Simulation summary

Formula; System; Method; Remark; High-frequency relative permittivity ε∞ perpendicular to c; ε∞ parallel to c
hexagonal wurtzite GaN having Mg on 6.25% of its cation sites and compensating vacancies on 2.08% of its N sites; relaxed lattice parameters and positions (zero stress), one Ga₄₅Mg₃N₄₇ SQS, no configurational averaging; r2SCAN; the same calculation in r2SCAN+rVV10 missed its lab check; 5.48; 5.72
wurtzite GaN alloyed with B at 20.8% of the cation sites; relaxed lattice parameters and positions (zero stress), one Ga₃₈B₁₀N₄₈ SQS, no configurational averaging; r2SCAN; the same calculation in r2SCAN+rVV10 missed its lab check; 5.32; 5.56